Computed values

scalar-relativistic LDA predicts that an isolated neutral Cu–Os atom pair (lowest electronic state found, head-on collision, by centre-of-mass energy) (remark: not checked against measurements) has a distance of closest approach at 300 eV of 0.864 Å, a distance of closest approach at 1000 eV of 0.653 Å and a distance of closest approach at 3000 eV of 0.4795 Å.
scalar-relativistic PBE0 gives an isolated neutral Mg–Ga atom pair (lowest electronic state found, head-on collision, by centre-of-mass energy) (remark: not checked against measurements) a distance of closest approach at 1 eV of 2.097 Å, a distance of closest approach at 3 eV of 1.860 Å, a distance of closest approach at 10 eV of 1.498 Å, a distance of closest approach at 30 eV of 1.174 Å, a distance of closest approach at 100 eV of 0.891 Å and a distance of closest approach at 300 eV of 0.674 Å.
scalar-relativistic CCSD(T) predicts that an isolated pair of neutral Mo atoms (lowest electronic state found, head-on collision, by centre-of-mass energy) (remark: not checked against measurements; less sure, as one determinant describes the pair poorly) has a distance of closest approach at 1 eV of 1.605 Å, a distance of closest approach at 3 eV of 1.559 Å, a distance of closest approach at 10 eV of 1.462 Å, a distance of closest approach at 30 eV of 1.315 Å, a distance of closest approach at 100 eV of 1.108 Å and a distance of closest approach at 300 eV of 0.902 Å.
scalar-relativistic ωB97M-V gives an isolated neutral H–Ge atom pair (lowest electronic state found, head-on collision, by centre-of-mass energy) (remark: not checked against measurements) a distance of closest approach at 1000 eV of 0.1648 Å and a distance of closest approach at 3000 eV of 0.0843 Å.
scalar-relativistic PBE0 predicts that an isolated neutral Mn–La atom pair (lowest electronic state found, head-on collision, by centre-of-mass energy) (remark: not checked against measurements) has a distance of closest approach at 1 eV of 1.814 Å, a distance of closest approach at 3 eV of 1.691 Å, a distance of closest approach at 10 eV of 1.507 Å, a distance of closest approach at 30 eV of 1.303 Å, a distance of closest approach at 100 eV of 1.063 Å and a distance of closest approach at 300 eV of 0.849 Å.
scalar-relativistic MP2 gives an isolated neutral N–Mg atom pair (lowest electronic state found, head-on collision, by centre-of-mass energy) (remark: not checked against measurements) a distance of closest approach at 1 eV of 1.610 Å, a distance of closest approach at 3 eV of 1.457 Å, a distance of closest approach at 30 eV of 0.944 Å, a distance of closest approach at 100 eV of 0.659 Å, a distance of closest approach at 300 eV of 0.4643 Å and a distance of closest approach at 1000 eV of 0.2885 Å.
scalar-relativistic LDA predicts that an isolated pair of neutral Ca and Tl atoms (lowest electronic state found, head-on collision, by centre-of-mass energy) (remark: not checked against measurements) has a distance of closest approach at 300 eV of 0.881 Å, a distance of closest approach at 1000 eV of 0.641 Å and a distance of closest approach at 3000 eV of 0.4514 Å.
scalar-relativistic PBE0 predicts that an isolated system of two neutral platinum atoms (lowest electronic state found, head-on collision, by centre-of-mass energy) (remark: not checked against measurements) has a distance of closest approach at 300 eV of 1.018 Å, a distance of closest approach at 1000 eV of 0.782 Å and a distance of closest approach at 3000 eV of 0.591 Å.
scalar-relativistic ωB97M-V predicts that an isolated pair of neutral O and Bi atoms (lowest electronic state found, head-on collision, by centre-of-mass energy) (remark: not checked against measurements) has a distance of closest approach at 300 eV of 0.731 Å, a distance of closest approach at 1000 eV of 0.511 Å and a distance of closest approach at 3000 eV of 0.343 Å.
scalar-relativistic MP2 predicts that an isolated neutral Mg–K atom pair (lowest electronic state found, head-on collision, by centre-of-mass energy) (remark: not checked against measurements) has a distance of closest approach at 1 eV of 2.643 Å, a distance of closest approach at 3 eV of 2.145 Å, a distance of closest approach at 10 eV of 1.602 Å, a distance of closest approach at 30 eV of 1.255 Å, a distance of closest approach at 100 eV of 0.906 Å and a distance of closest approach at 300 eV of 0.626 Å.
scalar-relativistic r²SCAN gives an isolated pair of neutral N and Ir atoms (lowest electronic state found, head-on collision, by centre-of-mass energy) (remark: not checked against measurements; lacks spin-orbit coupling, which matters here) a distance of closest approach at 1 eV of 1.276 Å, a distance of closest approach at 3 eV of 1.244 Å, a distance of closest approach at 10 eV of 1.164 Å, a distance of closest approach at 30 eV of 1.036 Å and a distance of closest approach at 100 eV of 0.849 Å.
scalar-relativistic LDA gives an isolated neutral He–Mg atom pair (lowest electronic state found, head-on collision, by centre-of-mass energy) (remark: not checked against measurements) a distance of closest approach at 1000 eV of 0.1527 Å and a distance of closest approach at 3000 eV of 0.0742 Å.
scalar-relativistic LDA predicts that an isolated neutral I–Bi atom pair (lowest electronic state found, head-on collision, by centre-of-mass energy) (remark: not checked against measurements) has a distance of closest approach at 300 eV of 1.058 Å, a distance of closest approach at 1000 eV of 0.792 Å and a distance of closest approach at 3000 eV of 0.580 Å.
scalar-relativistic PBE0 predicts that an isolated neutral He–Tc atom pair (lowest electronic state found, head-on collision, by centre-of-mass energy) (remark: not checked against measurements) has a distance of closest approach at 1000 eV of 0.2652 Å and a distance of closest approach at 3000 eV of 0.1491 Å.
scalar-relativistic ωB97M-V gives an isolated neutral C–Ne atom pair (lowest electronic state found, head-on collision, by centre-of-mass energy) (remark: not checked against measurements) a distance of closest approach at 1000 eV of 0.2439 Å and a distance of closest approach at 3000 eV of 0.1331 Å.
scalar-relativistic Hartree-Fock gives an isolated neutral Nb–Ru atom pair (lowest electronic state found, head-on collision, by centre-of-mass energy) (remark: not checked against measurements) a distance of closest approach at 3 eV of 1.800 Å, a distance of closest approach at 10 eV of 1.555 Å, a distance of closest approach at 30 eV of 1.350 Å, a distance of closest approach at 100 eV of 1.117 Å, a distance of closest approach at 300 eV of 0.905 Å and a distance of closest approach at 1000 eV of 0.676 Å.
scalar-relativistic ωB97M-V predicts that an isolated neutral Cs–Os atom pair (lowest electronic state found, head-on collision, by centre-of-mass energy) (remark: not checked against measurements; lacks spin-orbit coupling, which matters here) has a distance of closest approach at 1 eV of 2.149 Å, a distance of closest approach at 3 eV of 1.988 Å, a distance of closest approach at 10 eV of 1.773 Å, a distance of closest approach at 30 eV of 1.547 Å and a distance of closest approach at 100 eV of 1.272 Å.
scalar-relativistic ωB97M-V predicts that an isolated neutral Ga–Rb atom pair (lowest electronic state found, head-on collision, by centre-of-mass energy) (remark: not checked against measurements) has a distance of closest approach at 1000 eV of 0.608 Å and a distance of closest approach at 3000 eV of 0.4225 Å.
scalar-relativistic LDA predicts that an isolated pair of neutral Te and Bi atoms (lowest electronic state found, head-on collision, by centre-of-mass energy) (remark: not checked against measurements; lacks spin-orbit coupling, which matters here) has a distance of closest approach at 1 eV of 2.049 Å, a distance of closest approach at 3 eV of 1.978 Å, a distance of closest approach at 10 eV of 1.821 Å, a distance of closest approach at 30 eV of 1.598 Å and a distance of closest approach at 100 eV of 1.309 Å.
scalar-relativistic ωB97M-V gives an isolated neutral Rb–Sn atom pair (lowest electronic state found, head-on collision, by centre-of-mass energy) (remark: not checked against measurements) a distance of closest approach at 1 eV of 2.436 Å, a distance of closest approach at 3 eV of 2.195 Å, a distance of closest approach at 10 eV of 1.858 Å, a distance of closest approach at 30 eV of 1.544 Å, a distance of closest approach at 100 eV of 1.209 Å and a distance of closest approach at 300 eV of 0.936 Å.
scalar-relativistic LDA gives an isolated neutral Br–Sb atom pair (lowest electronic state found, head-on collision, by centre-of-mass energy) (remark: not checked against measurements) a distance of closest approach at 1 eV of 1.902 Å, a distance of closest approach at 3 eV of 1.833 Å, a distance of closest approach at 10 eV of 1.677 Å, a distance of closest approach at 30 eV of 1.461 Å, a distance of closest approach at 100 eV of 1.173 Å and a distance of closest approach at 300 eV of 0.920 Å.
scalar-relativistic ωB97M-V predicts that an isolated neutral Rh–Bi atom pair (lowest electronic state found, head-on collision, by centre-of-mass energy) (remark: not checked against measurements) has a distance of closest approach at 300 eV of 1.014 Å, a distance of closest approach at 1000 eV of 0.759 Å and a distance of closest approach at 3000 eV of 0.557 Å.
scalar-relativistic ωB97M-V predicts that an isolated pair of neutral Ne and Hf atoms (lowest electronic state found, head-on collision, by centre-of-mass energy) (remark: not checked against measurements) has a distance of closest approach at 1000 eV of 0.507 Å and a distance of closest approach at 3000 eV of 0.3475 Å.
scalar-relativistic LDA gives an isolated neutral Al–Mn atom pair (lowest electronic state found, head-on collision, by centre-of-mass energy) (remark: not checked against measurements) a distance of closest approach at 1 eV of 1.713 Å, a distance of closest approach at 3 eV of 1.593 Å, a distance of closest approach at 10 eV of 1.376 Å, a distance of closest approach at 30 eV of 1.139 Å, a distance of closest approach at 100 eV of 0.890 Å and a distance of closest approach at 300 eV of 0.653 Å.